Calculated properties

| Crystal | Space group | System | lab value | Functional | Remark | Result |
|---|---|---|---|---|---|---|
| ordered WS0.5Se1.5 | P3m1 | -2.4% biaxial strain in the (0001) plane | - | rev-vdW-DF2 | doubtful | hole mass (harmonic mean over directions) 1.046 m_e |
| Cu2GaAlO4 | P-3m1 | - | - | r2SCAN meta-GGA | doubtful | hole mass (harmonic mean over directions) 6.629 m_e |
| LaYTaNbO8 | P2 | +1.5% biaxial strain in the (001) plane, other dimensions held | - | DFT (PBEsol) | - | hole mass (harmonic mean over directions) 1.843 m_e; energy relative to the unstrained cell 5.117 meV/atom; mean in-plane stress, positive in tension 4.514 GPa |
| TaNbO5 | Pm | +2% uniaxial strain along [100], other dimensions held | - | rev-vdW-DF2 | doubtful | hole mass (harmonic mean over directions) 2.045 m_e |
| Lu3CuS3Te2 | P-62m | +3% biaxial strain in the (10-10) plane | - | DFT-LDA | doubtful | hole mass (harmonic mean over directions) 1.090 m_e |
| BaSrTi2O6 | Cm | +1.8% shear strain between [100] and [010] | - | DFT (PBE) | - | hole mass (harmonic mean over directions) 1.323 m_e; energy relative to the unstrained cell 0.139 meV/atom; shear stress 0.288 GPa |
| NaPb2O6I | Fm-3m | - | - | DFT (PBE) | doubtful | hole mass (harmonic mean over directions) 2.003 m_e |
| 8H-SiC | - | - | SiC (6H, P63mc): hole mass 1 m_e | GFN1-xTB (tight binding) | - | hole mass (harmonic mean over directions) 0.928 m_e |
| Zn2SnGeN4 | Pc | -1.5% biaxial strain in the (010) plane, other dimensions held | - | DFT (PBE) | - | hole mass (harmonic mean over directions) 0.309 m_e; energy relative to the unstrained cell 6.690 meV/atom; mean in-plane stress, positive in tension -5.528 GPa |
| SrCaSi | Pnma | -1% biaxial strain in the (001) plane | - | DFT (PBEsol) | doubtful: the gap is so narrow that the bands may be inverted | hole mass (harmonic mean over directions) 0.295 m_e |
| CsSr2AsI2 | P-6m2 | - | - | DFT (PBEsol) | - | hole mass (harmonic mean over directions) 0.766 m_e; shear modulus (Hill average) 12.85 GPa; Young's modulus (Hill average) 32.50 GPa; elastic constant C11 37.32 GPa; elastic constant C12 17.41 GPa |
| K2BiAsSnS6 | P3 | +3% biaxial strain in the (0001) plane | - | DFT-LDA | - | hole mass (harmonic mean over directions) 0.858 m_e; energy relative to the unstrained cell 11.26 meV/atom; mean in-plane stress, positive in tension 2.409 GPa |
| GeBi4Te7 | P-3m1 | +3% biaxial strain in the (0001) plane, other dimensions held | - | DFT-LDA | - | hole mass (harmonic mean over directions) 0.128 m_e |
| rock-salt RbF | - | -1% biaxial strain in the (110) plane | - | DFT (PBE) | doubtful | hole mass (harmonic mean over directions) 3.247 m_e |
| Ga2YN3 | Immm | - | - | r2SCAN meta-GGA | doubtful | hole mass (harmonic mean over directions) 0.629 m_e |
| GeSi2 | C2/m | +3% uniaxial strain along [100] | - | r2SCAN meta-GGA | - | hole mass (harmonic mean over directions) 0.188 m_e |
| Mg3F2Br4 | I4/mmm | +2.4% biaxial strain in the (001) plane, other dimensions held | - | RPBE | - | hole mass (harmonic mean over directions) 1.661 m_e; energy relative to the unstrained cell 4.229 meV/atom; mean in-plane stress, positive in tension 1.044 GPa |
| MoSe2 | - | 2D sheet, +1.5% biaxial strain in its plane | - | GFN1-xTB (tight binding) | - | hole mass (harmonic mean over directions) 1.742 m_e; energy relative to the unstrained cell 4.243 meV/atom; mean in-plane stress, positive in tension 1.351 N/m |
| YSc3In2N6 | Cm | -1.5% uniaxial strain along [100] | - | WC | - | hole mass (harmonic mean over directions) 0.500 m_e |
| Hf2ZrTiO8 | Amm2 | - | - | r2SCAN+rVV10 | doubtful | hole mass (harmonic mean over directions) 1.713 m_e |
| MgGeO3 | I4/mcm | at 5 GPa | - | DFT (PBE) | doubtful | hole mass (harmonic mean over directions) 2.065 m_e |
| VAsO5 | P-1 | +2% biaxial strain in the (001) plane | - | vdW-DF2 | doubtful | hole mass (harmonic mean over directions) 7.569 m_e |
| Pb3ZrTi2O9 | Pm | +2.25% biaxial strain in the (001) plane | - | DFT (PBEsol) | - | hole mass (harmonic mean over directions) 0.563 m_e; energy relative to the unstrained cell 7.415 meV/atom; mean in-plane stress, positive in tension 4.176 GPa |
| Zn2SSe | Cm | - | - | SCAN | - | hole mass (harmonic mean over directions) 0.439 m_e |
| Ba2ZrTiO6 | P4/mmm | -1.2% uniaxial strain along [110] | - | DFT (PBE) | doubtful | hole mass (harmonic mean over directions) 1.262 m_e |
| LaY2AlO6 | Pmn21 | - | - | r2SCAN meta-GGA | - | hole mass (harmonic mean over directions) 2.199 m_e |
| GeSi11 | Pmm2 | - | - | r2SCAN meta-GGA | - | hole mass (harmonic mean over directions) 0.210 m_e; shear modulus (Hill average) 67.39 GPa; Young's modulus (Hill average) 163.4 GPa; Poisson's ratio (Hill average) 0.212; Vickers hardness (empirical estimate) 10.18 GPa |
| MgCd4ZnS6 | P3m1 | - | - | GLLB-SC | - | hole mass (harmonic mean over directions) 0.572 m_e |
| MgZnSc4O8 | F-43m | -1.2% uniaxial strain along [001] | - | r2SCAN meta-GGA | - | hole mass (harmonic mean over directions) 1.429 m_e; energy relative to the unstrained cell 0.909 meV/atom; uniaxial stress, positive in tension -1.888 GPa |
| Mg4Hg2SeSTe4 | C2 | - | - | DFT (PBEsol) | - | hole mass (harmonic mean over directions) 0.306 m_e |
| Rb3Sb2Cl9 | P321 | - | - | DFT-LDA | - | hole mass (harmonic mean over directions) 0.816 m_e |
| Y4AlGaN6 | Cm | on the lattice of In4AlGaN6 | - | DFT (PBE) | doubtful | hole mass (harmonic mean over directions) 2.054 m_e |